Eu$_{2}$PBr$_{2}$ [P$\bar{3}$m1]
functional: r²SCAN+rVV10
remark: the magnetic order is undecided
maximum local magnetic moment: 6.56 μ_B
volume magnetization μ$_{0M}$: 1.00 T
magnitude of the spin polarisation of the Fermi-level density of states: 100 %
energy by which FM order is favored over the best competing order: 0.0 meV per magnetic atom

Sm$_{2}$Cd$_{3}$Sn$_{3}$(112) slab [Pmmm]
functional: RPBE
non-dissociative H$_{2}$O adsorption energy with the RPBE functional: -0.55 eV